First-principles data

1. tetragonal TiCoSi in P4/nmm, pressure: 5 GPa: GGA-PBEsol (remark: without LO-TO splitting) top zone-centre optical mode 447 cm-1
2. cubic SmRh$_{3}$C in Pm-3m: GGA-PBEsol volume per atom 14.3 Å³ per atom